Simulation summary

BEEF-vdW predicts that FeCrV4 (space group P4/mmm) (+2% equibiaxial strain in (001)) has a D(E) averaged from about 0.2 eV below to about 0.2 eV above EF of 0.768 states/eV per atom, an E_strained − E_unstrained of 11.58 meV/atom and an average in-plane stress (tensile positive) of 7.564 GPa.

DFT (PBEsol) predicts that ZnPtZr (space group Cmcm) has a D(E) averaged from about 0.2 eV below to about 0.2 eV above EF of 0.523 states/eV per atom, a Voigt–Reuss–Hill shear modulus of 53.86 GPa, an E_Hill of 145.8 GPa, an unscreened plasma energy averaged over polarisation directions of 4.514 eV, a ⟨ρλ⟩ (orientational average) of 11.71 10⁻¹⁶ Ω m² and an isotropic Poisson ratio (VRH) of 0.354.

PBEsol+U predicts that SrPtAgGe2 (space group I-4m2) has a D(E) averaged from about 0.2 eV below to about 0.2 eV above EF of 0.486 states/eV per atom.

rSCAN predicts that SiTe (space group F-43m) has a D(E) averaged from about 0.2 eV below to about 0.2 eV above EF of 0.448 states/eV per atom and an average vF of 5.252 10⁵ m/s.

DFT (PBEsol) gives ordered Mg0.5Cd0.5PtIn (space group P-4m2) (+1% equibiaxial strain in (001)) a D(E) averaged from about 0.2 eV below to about 0.2 eV above EF of 0.415 states/eV per atom and an average in-plane stress (tensile positive) of 1.176 GPa.

HSE06 hybrid DFT predicts that SnPtZn (space group F-43m) has a D(E) averaged from about 0.2 eV below to about 0.2 eV above EF of 0.325 states/eV per atom and an average vF of 12.82 10⁵ m/s.

rev-vdW-DF2 predicts that GeTe (space group Cmcm) has a D(E) averaged from about 0.2 eV below to about 0.2 eV above EF of 0.260 states/eV per atom and an average vF of 4.796 10⁵ m/s.

DFT (PBEsol) predicts that CoAgB (space group P4/nmm) (same cell size and shape as MgCoB) has a D(E) averaged from about 0.2 eV below to about 0.2 eV above EF of 0.480 states/eV per atom, an unscreened plasma energy averaged over polarisation directions of 4.734 eV, an ab-plane unscreened plasma frequency of 4.728 eV, a Drude plasma energy ħω_p along the c axis of 4.745 eV, a ⟨ρλ⟩ (orientational average) of 10.60 10⁻¹⁶ Ω m² and a resistivity–mean free path product in the basal plane of 10.76 10⁻¹⁶ Ω m².

DFT-LDA gives HgCu2SiSeTe3 (space group Cm) (-1.2% axial strain in the [100] direction) a D(E) averaged from about 0.2 eV below to about 0.2 eV above EF of 0.032 states/eV per atom.

HISS gives Pt5Fe (space group Cmmm) a D(E) averaged from about 0.2 eV below to about 0.2 eV above EF of 0.305 states/eV per atom, a spin polarization near the Fermi level of -26.10 % and a largest atomic spin magnetic moment of 3.840 μB.

vdW-DF3-opt2 gives CaNiSn (space group P4/nmm) a D(E) averaged from about 0.2 eV below to about 0.2 eV above EF of 0.739 states/eV per atom.

HSE06 hybrid DFT predicts that AuRhMg4 (space group P4/mmm) has a D(E) averaged from about 0.2 eV below to about 0.2 eV above EF of 0.250 states/eV per atom.